| Crystal | Space group | Functional | Remark | Result |
|---|---|---|---|---|
| Hf2TiGa2 | P4/mbm | r²SCAN | metallic, and in good metals electrons carry most of the heat | bulk over shear modulus 1.48; longitudinal sound speed 4.97 km/s; transverse sound speed 2.96 km/s; mean sound speed 3.28 km/s; Debye temperature 370 K; minimum lattice thermal conductivity 0.87 W/(m K) |
| Nb5Se8 | C2/m | r²SCAN | - | states at the Fermi level per eV per atom of its element (Nb 4d) 0.73; states at the Fermi level per eV per atom of its element (Se 4p) 0.12 |
| Sr3NbN3 | P6_3/m | r²SCAN | - | formation energy -1.0 eV per atom |
| RbK2NpF6 | P2_1/c | r²SCAN shifted to the HSE06 gap | - | calculated onset above band gap 2.16 eV; onset of direct absorption at 10 per μm 4.89 eV; direct absorption at 589 nm 0.00 per μm; efficiency of an ideal solar cell 0.5 μm thick by direct absorption 2.2 % |
| CsAmCl3 | P4/mbm | r²SCAN+rVV10 | - | hole mass (in the ab plane) 2.7 m_e; hole mass (along c) 4.6 m_e |
| CaAc2RhO6 | P2_1/c | r²SCAN shifted to the HSE06 gap | - | calculated onset above band gap 0.03 eV; onset of direct absorption at 10 per μm 1.84 eV; direct absorption at 589 nm 37 per μm; efficiency of an ideal solar cell 0.5 μm thick by direct absorption 20.5 % |
| Lu2Au2In | P4/mbm | r²SCAN | - | field gradient Vzz (Lu) 15.0 ×10²¹ V/m²; field gradient's asymmetry (Lu) 0.72; quadrupole coupling size (Lu) 1263 MHz; highest NQR line (Lu) 256 MHz; field gradient Vzz (In) 7.20 ×10²¹ V/m²; field gradient's asymmetry (In) 0.00 |
| LiSeH·H2O | C2/m | r²SCAN+rVV10 shifted to the HSE06 gap | - | onset of direct absorption at 1 per μm 4.64 eV; calculated onset above band gap 0.05 eV; onset of direct absorption at 10 per μm 5.24 eV; direct absorption at 589 nm 0.00 per μm; efficiency of an ideal solar cell 0.5 μm thick by direct absorption 0.0 % |